compound & system & theory & remark & result \\
\hline
a-GaZnO (Ga:Zn = 5:1) & Ga atom (bonded to 4 O; 3.61 Å from the defect) at an O vacancy (charge +2; the missing O was bonded to 2 Ga and 1 Zn; nearest metals Ga at 1.6 Å, Ga at 2.4 Å, Zn at 2.8 Å, Ga at 3.4 Å and Ga at 3.6 Å) & HSE06 on r2SCAN geometries & such values missed their lab check; a learned potential made the glass & ⁷¹Ga NMR quadrupolar coupling parameter C_Q -11.6 MHz \\
amorphous In-Ga-Zn oxide (In:Ga:Zn = 2:3:1) & Ga atom (bonded to 4 O at 1.80 to 1.94 Å), defect-free, quenched sample 5 & HSE06 on r2SCAN geometries & such values missed their lab check; a learned potential made the glass & ⁷¹Ga NMR quadrupolar coupling parameter C_Q 27.2 MHz \\
amorphous Ga-Zn oxide (Ga:Zn = 2:1) & Ga atom (bonded to 4 O at 1.81 to 1.87 Å) (the 2nd highest in coupling of 3 such), defect-free, quenched sample 5 & r²SCAN & such values missed their lab check; a learned potential made the glass & ⁷¹Ga NMR quadrupolar coupling parameter C_Q 14.7 MHz; asymmetry parameter of the nuclear quadrupole interaction 0.29 \\
amorphous form of Ga$_{2}$O$_{3}$ & Ga atom (bonded to 4 O; to 5 O without the defect; 2.05 Å from the defect) at an O vacancy (charge 0; the missing O was bonded to 3 Ga; nearest metals Ga at 2.1 Å, Ga at 2.1 Å, Ga at 2.3 Å, Ga at 3.0 Å and Ga at 3.2 Å) & r²SCAN & such values missed their lab check; a learned potential made the glass & ⁷¹Ga NMR quadrupolar coupling parameter C_Q -14.9 MHz; asymmetry parameter of the nuclear quadrupole interaction 0.87 \\
amorphous In-Ga oxide (In:Ga = 1:5) & Ga atom (bonded to 4 O; 2.89 Å from the defect) at an O vacancy with one H 4.1 Å away (charge +1; as H on metal; the missing O was bonded to 3 Ga; the metals nearest to the vacant site are Ga at 2.2 Å, Ga at 2.6 Å, Ga at 2.9 Å, Ga at 3.1 Å and Ga at 3.1 Å) & r²SCAN & such values missed their lab check; a learned potential made the glass & ⁷¹Ga NMR quadrupolar coupling parameter C_Q 14.8 MHz; asymmetry parameter of the nuclear quadrupole interaction 0.22 \\
a-InGaO (In:Ga = 1:2) & Ga atom (bonded to 5 O; 3.71 Å from the defect) at an O vacancy holding one H (charge +1; as H on metal; the missing O was bonded to 1 In and 2 Ga; nearest metals Ga at 1.7 Å, In at 2.0 Å, Ga at 2.6 Å, Ga at 3.3 Å and In at 3.4 Å) & HSE06 on r2SCAN geometries & such values missed their lab check; a learned potential made the glass & ⁷¹Ga NMR quadrupolar coupling parameter C_Q 12.2 MHz \\